DFT results

Q: What does PBEsol on HSE06 geometries give for an Au atom occupying a Hf lattice site (AuHf) in monoclinic HfO₂ (space group P2₁/c, monoclinic) (charge -2, spin 1/2, about C1 symmetry, nucleus: O with 2 Hf at 1.98 to 2.10 Å and 1 Au at 2.06 Å, 2.06 Å from the atom with the most spin)?
A: The ¹⁷O Fermi contact term is -53.0 MHz, the ¹⁷O axial hyperfine parameter b with A∥ = a + 2b is -14.8 MHz, the oxygen-17 quadrupole coupling constant (QCC) is -4.13 MHz and the net spin within the atom's Voronoi cell is 0.096 electrons.